[r²SCAN] Zr2CuIn (P4/mmm, No. 123): mean net atomic charge of Zr from Bader analysis = 1.03 e, mean net atomic charge of Cu from Bader analysis = -1.19 e, mean net atomic charge of In from Bader analysis = -0.87 e
[r²SCAN] BaRuInGa2 (P4/mmm, No. 123): Ba 5p orbital occupancy per atom = 5.9, EF-referenced center of mass of the occupied Ba 5p partial DOS = -14.18 eV, Ru 4d orbital occupancy per atom = 7.5, EF-referenced center of mass of the occupied Ru 4d partial DOS = -2.77 eV, In 5s orbital occupancy per atom = 1.3, EF-referenced center of mass of the occupied In 5s partial DOS = -5.77 eV
[r²SCAN] Ce2WN4 (I4/mmm, No. 139): mean net atomic charge of Ce from Bader analysis = 1.97 e, mean net atomic charge of W from Bader analysis = 2.51 e, mean net atomic charge of N from Bader analysis = -1.61 e
[r²SCAN] NaBeVS3 (Cmcm, No. 63): magnetization M = 0.00 Bohr magnetons per atom